## rhombohedral Mo3Re2C4 (R3m)
DFT-r2SCAN results
mean atomic volume: 10.8 Å^3/atom

## monoclinic Au2SbAsTe2 (P2_1)
r²SCAN+rVV10 results
mean atomic volume: 27.3 Å^3/atom

## orthorhombic ScRuNOF6 (Imm2)
optB86b-vdW results
mean atomic volume: 15.7 Å^3/atom

## orthorhombic Cs2BiVO4(O2) (P2_12_12_1)
DFT-r2SCAN results
mean atomic volume: 21.4 Å^3/atom

## triclinic PdPo7O16 (P-1)
DFT-r2SCAN results
mean atomic volume: 14.6 Å^3/atom

## cubic Hg2Tl3 (I-43d)
DFT-r2SCAN results
mean atomic volume: 31.4 Å^3/atom

## Li2ZnZrSb8O16 (C222)
r²SCAN+rVV10 results
mean atomic volume: 15.3 Å^3/atom

## trigonal ordered Au2Ga0.4Al6.6N7 (P3m1)
DFT-PBEsol results
mean atomic volume: 11.4 Å^3/atom